First-principles data

## CuAl2-type NiTa₂
r2SCAN results
field gradient Vzz (Ta): -8.99 ×10²¹ V/m²
field gradient's asymmetry (Ta): 0.78
quadrupole coupling size (Ta): 689 MHz
highest NQR line (Ta): 138 MHz
field gradient Vzz (Ni): 3.09 ×10²¹ V/m²
field gradient's asymmetry (Ni): 0.00

## CoZn₂O₄ (P4₁22, tetragonal)
r²SCAN+U results
field gradient Vzz (Co): -15.5 ×10²¹ V/m²
field gradient's asymmetry (Co): 0.28
quadrupole coupling size (Co): 158 MHz
highest NQR line (Co): 33.5 MHz

## Co₂YbSi₂ (I4/mmm, tetragonal)
r2SCAN results
field gradient Vzz (Co): -3.04 ×10²¹ V/m²
field gradient's asymmetry (Co): 0.00
quadrupole coupling size (Co): 30.8 MHz
highest NQR line (Co): 6.61 MHz
field gradient Vzz (Si): 2.05 ×10²¹ V/m²
field gradient's asymmetry (Si): 0.00

## MnNi3Al4 (P4/mmm)
r2SCAN results
field gradient Vzz (Mn): 3.65 ×10²¹ V/m²
field gradient's asymmetry (Mn): 0.00
quadrupole coupling size (Mn): 29.1 MHz
highest NQR line (Mn): 8.74 MHz

## BiTl₃Cs₂ (C2/c, monoclinic)
r2SCAN results
field gradient Vzz (Cs): 3.36 ×10²¹ V/m²
field gradient's asymmetry (Cs): 0.98
quadrupole coupling size (Cs): 0.279 MHz
highest NQR line (Cs): 0.054 MHz
field gradient Vzz (Bi): -36.0 ×10²¹ V/m²
field gradient's asymmetry (Bi): 0.74

## La2NiScO6 (P21/c)
r²SCAN+U results
field gradient Vzz (La): -11.0 ×10²¹ V/m²
field gradient's asymmetry (La): 0.19
quadrupole coupling size (La): 54.7 MHz
highest NQR line (La): 11.7 MHz
field gradient Vzz (Ni): -5.79 ×10²¹ V/m²
field gradient's asymmetry (Ni): 0.04

## Cr₃P (I-4, tetragonal)
r2SCAN results
field gradient Vzz (P): 1.70 ×10²¹ V/m²
field gradient's asymmetry (P): 0.12

## AuCu3-type YTl3 (Pm-3m)
r2SCAN results
field gradient Vzz (Y): 0.00 ×10²¹ V/m²
field gradient Vzz (Tl): 28.7 ×10²¹ V/m²
field gradient's asymmetry (Tl): 0.00

## Rb2SiH2F4 (C2/m)
r2SCAN results
field gradient Vzz (Rb): 1.39 ×10²¹ V/m²
field gradient's asymmetry (Rb): 0.87
quadrupole coupling size (Rb): 4.48 MHz
highest NQR line (Rb): 2.51 MHz
field gradient Vzz (Si): -8.89 ×10²¹ V/m²
field gradient's asymmetry (Si): 0.02

## Ac₃GeSe₂ (Immm, orthorhombic)
r²SCAN+rVV10 results
field gradient Vzz (Ge): 2.82 ×10²¹ V/m²
field gradient's asymmetry (Ge): 0.76
quadrupole coupling size (Ge): 13.4 MHz
highest NQR line (Ge): 2.12 MHz
field gradient Vzz (Se): -1.38 ×10²¹ V/m²
field gradient's asymmetry (Se): 0.94

## AlMn₈NbHf₂ (P3m1, trigonal)
r2SCAN results
field gradient Vzz (Nb): -2.37 ×10²¹ V/m²
field gradient's asymmetry (Nb): 0.08
quadrupole coupling size (Nb): 18.3 MHz
highest NQR line (Nb): 3.05 MHz
field gradient Vzz (Al): 0.89 ×10²¹ V/m²
field gradient's asymmetry (Al): 0.96

## RhPdGe2 (Pmc21)
r2SCAN results
field gradient Vzz (Rh): 3.19 ×10²¹ V/m²
field gradient's asymmetry (Rh): 0.35
field gradient Vzz (Pd): 4.28 ×10²¹ V/m²
field gradient's asymmetry (Pd): 0.37
quadrupole coupling size (Pd): 68.3 MHz
highest NQR line (Pd): 20.0 MHz